D019 Fe3Ge, (10-11) surface, 6.0 Å thin film by WC (remark: doubtful: it includes the strain energy of another functional's geometry) -> surface energy per unit area 2.73 J m-2
Ga2InBAs4 [R3m], (11-20) surface, 7.8 Å thin film by SevenNet-l3i5 (machine-learned potential) -> surface energy per unit area 0.22 J m-2
Ti2HfC3 [I4/mmm], (1 0 0) surface, 9.4 Å thin film by HSEsol (remark: doubtful: it includes the strain energy of another functional's geometry) -> surface energy per unit area 3.92 J m-2
MnCr2V [F-43m], (1 1 0) surface, 8.0 Å thin film by r2SCAN+rVV10 (remark: doubtful: the run may have ended in a false, metastable or unconverged electronic or spin state) -> surface energy per unit area 3.52 J m-2
V5Ge [Cmmm], (1 0 0) surface, 4.1 Å thin film by PET-OMAD-S (machine-learned potential) -> surface energy per unit area 2.28 J m-2
Sn2Au4La3 [C2/m], (0 1 0) surface, 4.7 Å thin film by r2SCAN -> surface energy per unit area 1.02 J m-2
Sn2Mg2Ca2Ba [R-3m], (10-11) surface, 4.3 Å thin film by HSE06 (remark: doubtful: it includes the strain energy of another functional's geometry) -> surface energy per unit area 0.76 J m-2
OsNaO3 [Pnma], (1 0 0) surface, 5.4 Å thin film by vdW-DF-cx (remark: doubtful: it includes the strain energy of another functional's geometry) -> surface energy per unit area 1.24 J m-2